Formula, Case, Theory, Remark, Net Co growth per cycle (200 °C) [atoms/nm²], Net Si growth per cycle (200 °C) [atoms/nm²]
thermal atomic layer deposition of CoSi2 on the Co/Si-terminated (110) surface of CoSi2 by sequential exposure to Co(tmeda)Cl2 and SiH3N(CH3)2, "doses: 10 Pa for 2 s then 100 Pa for 10 s, with 5 s purges, tmeda: tetramethylethylenediamine", a mean-field microkinetic model on RPBE//rev-vdW-DF2 (worse than guessing on published processes), "this model missed its lab check; growth from the precursor alone may be false; the model has no sink for the precursor's carbon, so any that stays limits growth; some by-products' volatility is assumed; no growth of CoSi2, with solid C favoured; that may be false, as this functional puts deposition too far uphill; not yet steady", 0.0077, 0.015